DFT results

compound, case, functional, remark, result
Sr4P2O (101) deposited on LiTaO3 (11-20), -, r2SCAN+rVV10, -, ideal work of separation 1.74 J m-2; shortest interatomic distance across the interface 1.90 Å; interfacial dipole energy -2.65 eV
NiAl (110) coating on SnO2 (110) (rutile structure), -, r2SCAN+rVV10 with HSE06 band edges, -, barrier height Φ_Bn -0.38 eV
Zr3Cu4Si2 on GaAs(110), -, r2SCAN with HSE06 band edges, this method failed its lab check, barrier height Φ_Bn 0.51 eV; barrier height Φ_Bp 0.71 eV
Cu (111) coating on ZnF2 (110) (rutile structure), -, r2SCAN+rVV10, -, interfacial distance 1.89 Å
Fm-3m ZrO2(110) on Im-3m Mo(110), -, r2SCAN+rVV10, it rests on a soft mode; an idealized interface; this method failed its lab check, inverse interface capacitance with both electronic and lattice screening -1.0 m²/F; ΔEOT (relaxed ions) -0.3 Å
"crystalline Mo3VC4/a-Al2O3 stack, with 2 O/nm² at the interface", -, r²SCAN, a learned potential made the glass, work function of the separated electrode 4.930 eV; work per unit area to separate the interface without relaxation 2.354 J m-2
a-Sc0.9Hf0.1O1.55 on a 1L MoS2 substrate, -, dielectric-dependent PBE0, a learned potential made the glass; this method failed its lab check, calculated gate dielectric bandgap 5.847 eV
PbTe (110) on hexagonal Si3N4 (10-10), -, r2SCAN+rVV10 with HSE06 band edges, -, VBO (PbTe − Si3N4) 1.45 eV
α-Ga2O3 (0001) covered by ErSb, -, r²SCAN, -, specific interface energy γ_i -3.39 J m-2
Mo0.75W0.25S2/MoTe2 vdW heterojunction, -, HSE06 with r2SCAN's spin-orbit shift, -, calculated energy gap of MoTe2 1.367 eV; calculated energy gap of Mo0.75W0.25S2 2.064 eV
TaSe3 (001) deposited on Ag (110), -, r2SCAN+rVV10, -, ideal work of separation 1.08 J m-2; shortest interatomic distance across the interface 2.57 Å; ΔΦ (TaSe3 relative to Ag) 1.47 eV
TaC (100) deposited on Al4SiC4 (10-10), -, r2SCAN+rVV10, -, shortest interatomic distance across the interface 1.53 Å; interfacial dipole energy -0.12 eV
Te (10-10) deposited on CsAu (100), -, r2SCAN+rVV10, -, ideal work of separation 0.77 J m-2; shortest interatomic distance across the interface 2.58 Å; interfacial dipole energy 0.48 eV
"largely disordered CuNb/a-Al2O3 stack, with 7 O/nm² at the interface", -, r²SCAN, a learned potential made the glass, work function of the separated electrode 4.669 eV
AuAl2 on CdS(10-10), -, r2SCAN with HSE06 band edges, this method failed a lab check: a barrier's change between two contacts on one III–V crystal; this method failed a lab check: a barrier's change between two nitrides or other such compounds on Si or Ge, barrier height Φ_Bn -0.02 eV; barrier height Φ_Bp 2.19 eV
Pd (001) coating on SrO (110) (rock salt structure), -, r2SCAN+rVV10 with HSE06 band edges, -, barrier height Φ_Bn 2.37 eV
F-43m InP(100) on Fmmm Rb2P3(111), -, r2SCAN+rVV10 with HSE06 band edges, -, VBO (InP − Rb2P3) -0.32 eV; CBO (InP − Rb2P3) -0.29 eV
Pnma PtGe(001) on F-43m AlAs(100), -, r2SCAN+rVV10, -, shortest interatomic distance across the interface 2.40 Å; interfacial dipole energy 0.07 eV
substitutional Sn impurity (Ge or Si site) at the Si0.5Ge0.5-on-Si(111) interface, 1.95×10¹⁴ per cm², HSE06, the alloy is an ordered stand-in, "energy on the substitutional site in the interior of Si relative to the main interface site 0.04 eV; energy difference ΔE for Si-site substitution in the first Si atomic layer, measured from the main interface site 0.00 eV; energy at the Ge site in bulk Si0.5Ge0.5 relative to the main interface site 0.05 eV"
bilayer AlO(OH), -, r2SCAN+rVV10, -, W_sep 0.936 J m-2; shear stiffness per unit area 150.7 GPa/nm; interlayer distance between facing atomic planes 0.522 Å
Pnma Co2Si(001) on P21/m TiS3(001), -, r2SCAN+rVV10 with HSE06 band edges, this method failed a lab check: a barrier's change between two metals on one substrate, barrier height Φ_Bn 0.13 eV; barrier height Φ_Bp 0.96 eV
CuAu (101) coating on RhSi (001) (FeSi structure), -, r2SCAN+rVV10, -, ideal work of separation 2.48 J m-2; work of adhesion (lesser of the work of separation and twice the metal surface energy) 2.48 J m-2; angle of contact 40 °; interfacial distance 2.02 Å
junction between InAsP (P fraction 0.8125) and InGaAs (In fraction 0.75) on a (001) InP substrate, -, HSE06 + spin-orbit coupling, -, CBO (In0.75Ga0.25As − InAs0.1875P0.8125) -0.339 eV; VBO (InAs0.1875P0.8125 − In0.75Ga0.25As) -0.379 eV; calculated energy gap of InAs0.1875P0.8125 1.166 eV; calculated energy gap of In0.75Ga0.25As 0.448 eV
Cu3Os/a-Al2O3 stack, -, r2SCAN with HSE06 band edges, a learned potential made the glass; doubtful, barrier height Φ_Bp 4.267 eV
4H-SiC (0001) covered by ErS, -, r2SCAN with HSE06 band edges, this method failed its lab check; 4f levels left out, barrier height Φ_Bn 1.46 eV; barrier height Φ_Bp 1.68 eV
Pd4S (001) deposited on RuAl2 (101), -, r2SCAN+rVV10, this method failed a lab check: work of separation, ideal work of separation 4.12 J m-2
PtSeS/SnS vdW heterojunction, -, HSE06 with r2SCAN's spin-orbit shift, -, calculated energy gap of SnS 2.126 eV; calculated energy gap of PtSeS 2.111 eV
P in place of Si at the interface of ZrSi2(010) on Si(001), 1.69×10¹⁴ per cm², r²SCAN, an idealized interface; this method failed its lab check, n-type Schottky barrier height 0.19 eV; Schottky barrier height for holes 0.59 eV
Si in place of Ge at the interface of NiGe(101) on Ge(111), 1.79×10¹⁴ per cm², r²SCAN, an idealized interface; this method failed its lab check, "energy on the substitutional site in the interior of Ge relative to the main interface site 0.29 eV; substitutional dopant energy in the sixth germanium atomic layer from the interface, referenced to the primary interface site 0.28 eV; energy difference ΔE (substitutional site in the 3rd Ge atomic plane minus main interfacial site) 0.26 eV; energy difference ΔE for Ge-site substitution in the first Ge atomic layer, measured from the main interface site 0.28 eV; energy with respect to the main interfacial site when replacing germanium in the first atomic layer of NiGe 0.23 eV; dopant energy on the Ge lattice site in the second NiGe atomic layer from the interface, relative to the primary interface site 0.00 eV"
HfSiO4 (101) deposited on Ni (111), -, r2SCAN+rVV10, this method missed its lab check, "film ε_∞,zz (z along the surface normal) 3.77"
tetragonal YSi2 (001) deposited on GaP (110), -, r2SCAN+rVV10, this method failed a lab check: work of separation, ideal work of separation 1.11 J m-2
Ba2CaWO6 (110) on cubic PbTiO3 (100), -, r2SCAN+rVV10 with HSE06 band edges, -, VBO (Ba2CaWO6 − PbTiO3) -0.95 eV; CBO (Ba2CaWO6 − PbTiO3) 0.59 eV